| Crystal | Symmetry | Case | Functional | Maximum atom-resolved spin moment [μ_B] |
|---|---|---|---|---|
| BaCaFe2O6 | P4/mmm, #123 | ferromagnetic (001) planes stacked antiferromagnetically | RPBE | 2.862 |